Calculated properties

Calculations on gaseous Ga(O2CH)2 (name: bis(formato)gallium) with G0W0@ωB97X-D3(BJ)//ωB97X-D3(BJ) (remark: not checked against measurements) yield a negative of the energy of occupied level 1 relative to vacuum, counted from the highest, degenerate levels grouped of 8.7 eV, a negative of the energy of occupied level 2 relative to vacuum, counted from the highest, degenerate levels grouped of 11.6 eV, a negative of the energy of occupied level 3 relative to vacuum, counted from the highest, degenerate levels grouped of 11.9 eV, a negative of the energy of occupied level 4 relative to vacuum, counted from the highest, degenerate levels grouped of 12.0 eV, a negative of the energy of occupied level 5 relative to vacuum, counted from the highest, degenerate levels grouped of 12.3 eV and a negative of the energy of occupied level 6 relative to vacuum, counted from the highest, degenerate levels grouped of 12.7 eV.
With G0W0@ωB97X-D3(BJ)//ωB97X-D3(BJ), we obtain for gaseous W(NH2) (name: amidotungsten) (remark: not checked against measurements; a ground state's spin is unsure) a negative of the energy of occupied level 1 relative to vacuum, counted from the highest, degenerate levels grouped of 6.3 eV, a negative of the energy of occupied level 2 relative to vacuum, counted from the highest, degenerate levels grouped of 7.8 eV, a negative of the energy of occupied level 3 relative to vacuum, counted from the highest, degenerate levels grouped of 8.0 eV, a negative of the energy of occupied level 4 relative to vacuum, counted from the highest, degenerate levels grouped of 8.0 eV, a negative of the energy of occupied level 5 relative to vacuum, counted from the highest, degenerate levels grouped of 11.0 eV and a negative of the energy of occupied level 6 relative to vacuum, counted from the highest, degenerate levels grouped of 14.5 eV.
With G0W0@ωB97X-D3(BJ)//ωB97X-D3(BJ), we obtain for gaseous Ti(NHtBu)(OMe)3 (name: (tert-butylamido)trimethoxotitanium) (remark: not checked against measurements) a negative of the energy of occupied level 1 relative to vacuum, counted from the highest, degenerate levels grouped of 8.5 eV, a negative of the energy of occupied level 2 relative to vacuum, counted from the highest, degenerate levels grouped of 9.9 eV, a negative of the energy of occupied level 3 relative to vacuum, counted from the highest, degenerate levels grouped of 10.4 eV, a negative of the energy of occupied level 4 relative to vacuum, counted from the highest, degenerate levels grouped of 10.6 eV, a negative of the energy of occupied level 5 relative to vacuum, counted from the highest, degenerate levels grouped of 11.0 eV and a negative of the energy of occupied level 6 relative to vacuum, counted from the highest, degenerate levels grouped of 11.2 eV.
Calculations on gaseous TeHMe (name: hydrido(methyl)tellurium) with G0W0@ωB97X-D3(BJ)//ωB97X-D3(BJ) yield a negative of the energy of occupied level 1 relative to vacuum, counted from the highest, degenerate levels grouped of 8.2 eV.
With G0W0@ωB97X-D3(BJ)//ωB97X-D3(BJ), we obtain for gaseous SiCl2(OEt) (name: dichloro(ethoxo)silicon) (remark: not checked against measurements) a negative of the energy of occupied level 1 relative to vacuum, counted from the highest, degenerate levels grouped of 8.8 eV, a negative of the energy of occupied level 2 relative to vacuum, counted from the highest, degenerate levels grouped of 11.7 eV, a negative of the energy of occupied level 3 relative to vacuum, counted from the highest, degenerate levels grouped of 11.8 eV, a negative of the energy of occupied level 4 relative to vacuum, counted from the highest, degenerate levels grouped of 12.1 eV, a negative of the energy of occupied level 5 relative to vacuum, counted from the highest, degenerate levels grouped of 12.4 eV and a negative of the energy of occupied level 6 relative to vacuum, counted from the highest, degenerate levels grouped of 12.7 eV.
Calculations on gaseous SiHI2 (name: diiodosilyl radical) with G0W0@ωB97X-D3(BJ)//ωB97X-D3(BJ) (remark: not checked against measurements) yield a negative of the energy of occupied level 1 relative to vacuum, counted from the highest, degenerate levels grouped of 8.5 eV, a negative of the energy of occupied level 2 relative to vacuum, counted from the highest, degenerate levels grouped of 9.9 eV, a negative of the energy of occupied level 3 relative to vacuum, counted from the highest, degenerate levels grouped of 10.1 eV, a negative of the energy of occupied level 4 relative to vacuum, counted from the highest, degenerate levels grouped of 10.3 eV, a negative of the energy of occupied level 5 relative to vacuum, counted from the highest, degenerate levels grouped of 10.8 eV and a negative of the energy of occupied level 6 relative to vacuum, counted from the highest, degenerate levels grouped of 11.3 eV.
With G0W0@ωB97X-D3(BJ)//ωB97X-D3(BJ), we obtain for gaseous BH3(PH3) (name: trihydrido(phosphine)boron) a negative of the energy of occupied level 1 relative to vacuum, counted from the highest, degenerate levels grouped of 11.4 eV, a negative of the energy of occupied level 2 relative to vacuum, counted from the highest, degenerate levels grouped of 11.6 eV, a negative of the energy of occupied level 3 relative to vacuum, counted from the highest, degenerate levels grouped of 15.4 eV and a negative of the energy of occupied level 4 relative to vacuum, counted from the highest, degenerate levels grouped of 17.1 eV.
Calculations on gaseous GaF2I (name: difluoroiodogallium) with G0W0@ωB97X-D3(BJ)//ωB97X-D3(BJ) yield a negative of the energy of occupied level 1 relative to vacuum, counted from the highest, degenerate levels grouped of 11.0 eV.
With G0W0@ωB97X-D3(BJ)//ωB97X-D3(BJ), we obtain for gaseous CFCl2Br (name: bromodichlorofluoromethane) a negative of the energy of occupied level 1 relative to vacuum, counted from the highest, degenerate levels grouped of 11.3 eV, a negative of the energy of occupied level 2 relative to vacuum, counted from the highest, degenerate levels grouped of 12.2 eV, a negative of the energy of occupied level 3 relative to vacuum, counted from the highest, degenerate levels grouped of 12.5 eV, a negative of the energy of occupied level 4 relative to vacuum, counted from the highest, degenerate levels grouped of 12.8 eV, a negative of the energy of occupied level 5 relative to vacuum, counted from the highest, degenerate levels grouped of 13.3 eV and a negative of the energy of occupied level 6 relative to vacuum, counted from the highest, degenerate levels grouped of 14.8 eV.
Calculations on gaseous GeH2Cl2 (name: dichlorogermane) with G0W0@ωB97X-D3(BJ)//ωB97X-D3(BJ) yield a negative of the energy of occupied level 1 relative to vacuum, counted from the highest, degenerate levels grouped of 11.8 eV, a negative of the energy of occupied level 2 relative to vacuum, counted from the highest, degenerate levels grouped of 12.2 eV, a negative of the energy of occupied level 3 relative to vacuum, counted from the highest, degenerate levels grouped of 14.0 eV, a negative of the energy of occupied level 4 relative to vacuum, counted from the highest, degenerate levels grouped of 14.0 eV, a negative of the energy of occupied level 5 relative to vacuum, counted from the highest, degenerate levels grouped of 14.4 eV and a negative of the energy of occupied level 6 relative to vacuum, counted from the highest, degenerate levels grouped of 19.0 eV.
With G0W0@ωB97X-D3(BJ)//ωB97X-D3(BJ), we obtain for gaseous ZrI4 (name: zirconium tetraiodide) (remark: not checked against measurements) a negative of the energy of occupied level 1 relative to vacuum, counted from the highest, degenerate levels grouped of 9.8 eV, a negative of the energy of occupied level 2 relative to vacuum, counted from the highest, degenerate levels grouped of 10.6 eV, a negative of the energy of occupied level 3 relative to vacuum, counted from the highest, degenerate levels grouped of 11.0 eV, a negative of the energy of occupied level 4 relative to vacuum, counted from the highest, degenerate levels grouped of 11.2 eV, a negative of the energy of occupied level 5 relative to vacuum, counted from the highest, degenerate levels grouped of 11.9 eV and a negative of the energy of occupied level 6 relative to vacuum, counted from the highest, degenerate levels grouped of 20.9 eV.
Calculations on gaseous MoO2Cl(NEt2) (name: chloro(diethylamido)dioxomolybdenum) with G0W0@ωB97X-D3(BJ)//ωB97X-D3(BJ) (remark: not checked against measurements) yield a negative of the energy of occupied level 1 relative to vacuum, counted from the highest, degenerate levels grouped of 9.7 eV, a negative of the energy of occupied level 2 relative to vacuum, counted from the highest, degenerate levels grouped of 11.2 eV, a negative of the energy of occupied level 3 relative to vacuum, counted from the highest, degenerate levels grouped of 11.5 eV, a negative of the energy of occupied level 4 relative to vacuum, counted from the highest, degenerate levels grouped of 11.8 eV, a negative of the energy of occupied level 5 relative to vacuum, counted from the highest, degenerate levels grouped of 12.6 eV and a negative of the energy of occupied level 6 relative to vacuum, counted from the highest, degenerate levels grouped of 13.1 eV.